α-VNaO<sub>2</sub>, +3% biaxial strain in (001), no Poisson relaxation / GGA-PBEsol (remark: not the ground state) / mean NN distance 2.139 angstrom / minimum first-shell coordination distance d<sub>min</sub> of Na 2.398 angstrom / distance from Na to its farthest first-shell neighbor 2.402 angstrom
pyrite-type RhSe<sub>2</sub> / PET-OMAD-S (machine-learned potential) (remark: doubtful: it includes the strain energy of another functional's geometry) / ΔH<sub>f</sub> -0.46 eV per atom
Al<sub>2</sub>GaSb<sub>3</sub> (P3m1) / GGA-PBEsol (remark: without LO-TO splitting) / ω<sub>max</sub>(Γ) 322 cm^-1
MoZr<sub>2</sub>HfN<sub>4</sub> (Pmm2) / SevenNet-l3i5 (machine-learned potential) (remark: without LO-TO splitting) / ω<sub>max</sub>(Γ) 519 cm^-1
Ti<sub>2</sub>LaKO<sub>6</sub> (P4/mmm) / SCAN (remark: doubtful: it includes the strain energy of another functional's geometry) / energy relative to the ordered Amm2 structure 18.43 meV per atom
Pb2ZrTiO6 (Pmm2), -2.25% biaxial strain in the (001) plane, other dimensions held / rev-vdW-DF2 (remark: doubtful) / hole effective mass m<sub>h</sub>* harmonically averaged over directions 0.474 m_e
WNiSrBaO<sub>6</sub> (F-43m), ε_[001] = +1.6%, uniaxial / GGA-PBEsol / largest atomic spin magnetic moment 1.579 μB / E<sub>strained</sub> − E<sub>unstrained</sub> 1.618 meV per atom / stress along the uniaxial loading direction (positive for tension) 2.719 GPa
La2O3 (P-3m1), on the lattice of Y2O3 / GGA-PBEsol / C33 236.2 GPa / C44 106.2 GPa / Poisson's ratio (Voigt–Reuss–Hill average) 0.382 / aggregate compressional wave velocity V<sub>P</sub> 6.460 km s⁻¹ / isotropic aggregate V<sub>S</sub> 2.828 km s⁻¹ / Debye temperature from elastic constants 401.8 K
ordered NiGe<sub>0.25</sub>Si<sub>0.75</sub> (Pm), ε_[100] = +1.5%, uniaxial / GFN1-xTB (tight binding) (remark: doubtful: it relaxed to a cell whose proportions differ from the given one's by over 8%) / E<sub>strained</sub> − E<sub>unstrained</sub> 0.726 meV per atom / stress along the uniaxial loading direction (positive for tension) 1.081 GPa
rocksalt HfN, +1.2% (001) biaxial strain / GGA-PBE / calculated energy band gap 0.00 eV; vs measured: unstrained HfN (Fm-3m): band gap 0 eV (a metal, no gap)
ordered Cd<sub>0.5</sub>Zn<sub>0.5</sub>Se (P6<sub>3</sub>mc), -1.5% (0001) biaxial strain / vdW-DF-C09 / hole effective mass m<sub>h</sub>* harmonically averaged over directions 0.222 m_e
Ga<sub>2</sub>CoRu (Fm-3m) / MS2 (remark: doubtful) / N(E) within ~0.2 eV of E<sub>F</sub> 0.287 states/eV per atom
ZnScInO<sub>4</sub> (R3m), ε_[1-100] = -1.5%, uniaxial / GGA-PBEsol / lattice parameter along the a axis 3.369 angstrom / length of lattice vector c 26.50 angstrom / theoretical density 5.465 g/cm3 / mean NN distance 2.023 angstrom / minimum first-shell coordination distance d<sub>min</sub> of Zn 1.970 angstrom / distance from Zn to its farthest first-shell neighbor 2.034 angstrom
Fe<sub>2</sub>CaO<sub>4</sub> (Cmcm), ε_[001] = +1%, uniaxial / rigid-ion Morse (force field) / mean atomic volume 10.4 Å^3/atom
SnK<sub>2</sub>GeCl<sub>6</sub> (Pm), -0.75% (100) biaxial strain / LDA (remark: doubtful) / hole effective mass m<sub>h</sub>* harmonically averaged over directions 1.145 m_e
AgSn (P63/mmc) / LAK / N(E) within ~0.2 eV of E<sub>F</sub> 0.400 states/eV per atom
FeRuSc<sub>2</sub>O<sub>6</sub> (R3) / PET-OMat-S (machine-learned potential) / C44 57.23 GPa / Poisson's ratio (Voigt–Reuss–Hill average) 0.355 / aggregate compressional wave velocity V<sub>P</sub> 7.098 km s⁻¹ / isotropic aggregate V<sub>S</sub> 3.361 km s⁻¹ / Debye temperature from elastic constants 501.7 K
Be3CS (P3m1), -1.2% biaxial strain in the (0001) plane / LDA / calculated lowest direct band-gap energy E<sub>dir</sub> 2.164 eV
ordered ZnTe<sub>0.75</sub>S<sub>0.25</sub> (Cc), ordered, space group P1, 42% unlike pairs / PET-OMAD-S (machine-learned potential) / Hill shear modulus 24.56 GPa / polycrystalline Young's modulus (Hill) 63.87 GPa / highest zone-center phonon frequency of the computed cell 269.7 cm^-1 / energy relative to the ordered Cm structure -3.797 meV per atom / Poisson's ratio (Voigt–Reuss–Hill average) 0.300 / aggregate compressional wave velocity V<sub>P</sub> 3.962 km s⁻¹
TiIn<sub>2</sub>FeO<sub>6</sub> (P-6m2) / LDA / mean atomic volume 11.2 Å^3/atom
PbSrPBr (Pmm2), lattice parameters set to BaPbPBr values / HSE / calculated energy band gap 0.70 eV
ScAs (P63/mmc), started as NiAs type / r²SCAN / N(E) within ~0.2 eV of E<sub>F</sub> 0.127 states/eV per atom / ΔE relative to the B1 phase 82.76 meV per atom
4H-Ge (P6<sub>3</sub>/mmc), starting from the P63/mmc structure / GGA-PBEsol / bulk modulus K 65 GPa; vs measured: Ge (4-coordinated, Fd-3m): bulk modulus 75 GPa
chalcopyrite ZnSnP2 (I-42d), +2.4% biaxial strain in the (100) plane / GGA-PBEsol / electron band mass 0.06 m_e